First-principles data

Crystal; Functional; Pt spin moment [Bohr magnetons]
Pt (platinum); r²SCANh; 0.56